Computed values

| Crystal | Symmetry | Case | Theory | Remark | Result |
|---|---|---|---|---|---|
| hexagonal La2O3 | P-3m1 | B_O center, site 1a (6 La, 6 O neighbours, ⟨d⟩ = 2.94 Å), growth regime that favours it most, Δμ(B) = -0.77 eV, Δμ(O) = -6.12 eV | r2SCAN with HSE06 band edges | not checked against measurements | charge-state -2 formation energy (EF at the VB maximum) 11.07 eV; charge-state -3 formation energy (EF at the VB maximum) 15.80 eV |
| O6Pb2TiZr | R3m | Ga_Pb center, 3a site, 9-fold coordinated by O, average neighbour distance 2.77 Å, at the chemical potentials giving the lowest formation energy, μ_Ga = -1.48 eV and μ_Pb = 0 eV referenced to the elements | r2SCAN with HSE06 band edges | not checked against measurements | charge-state +1 formation energy (EF at the VB maximum) 0.00 eV; charge-state 0 formation energy (EF at the VB maximum) 2.38 eV; charge-state -1 formation energy (EF at the VB maximum) 4.59 eV; formation energy for EF in the middle of the band gap 1.94 eV |
| GeSi3 | P-4m2 | Zr_Ge center, chemically ordered alloy, growth conditions giving the lowest formation energy, Δμ(Zr) = -1.99 eV, Δμ(Ge) = 0 eV with respect to elemental Zr and Ge | r2SCAN with HSE06 band edges | not checked against measurements | charge-state 0 formation energy (EF at the VB maximum) 4.18 eV; charge-state -2 formation energy (EF at the VB maximum) 6.92 eV; formation energy for EF in the middle of the band gap 4.18 eV |
| wurtzite AlN | P63mc | Bi on Al's site, with the pure elements as reservoirs | HSE | not checked against measurements | charge-state -2 formation energy (EF at the VB maximum) 17.50 eV |
| GaInO4Zn | R3m | Nb_Zn center, dopant-favourable growth limit, (Δμ_Nb, Δμ_Zn) = (-2.75, -0.21) eV with respect to the elements | r2SCAN with HSE06 band edges | an unsure finite-size correction; not checked against measurements | charge-state +3 formation energy (EF at the VB maximum) -7.26 eV; formation energy for EF in the middle of the band gap -2.72 eV |
| rocksalt MgO | - | Ag_i center, each chemical potential set to the energy per atom of the pure element | HSE | a lower state may be missing; not checked against measurements | charge-state -1 formation energy (EF at the VB maximum) 18.58 eV |
| monoclinic HfO2 | P21/c | B_i center, under the most favourable growth conditions for the dopant, Δμ_B = -0.17 eV relative to the elemental phase | r2SCAN with HSE06 band edges | a lower state may be missing; not checked against measurements | charge-state +3 formation energy (EF at the VB maximum) -7.70 eV; charge-state +2 formation energy (EF at the VB maximum) -3.28 eV; charge-state +1 formation energy (EF at the VB maximum) -0.28 eV; charge-state 0 formation energy (EF at the VB maximum) 4.53 eV; charge-state -1 formation energy (EF at the VB maximum) 9.15 eV; formation energy for EF in the middle of the band gap 0.82 eV |
| zincblende AlAs | - | Ge_As center, dopant-favourable growth limit, (Δμ_Ge, Δμ_As) = (0, -1.25) eV with respect to the elements | r2SCAN with HSE06 band edges | the defect may not keep this charge in a larger cell; not checked against measurements | charge-state +2 formation energy (EF at the VB maximum) 1.23 eV |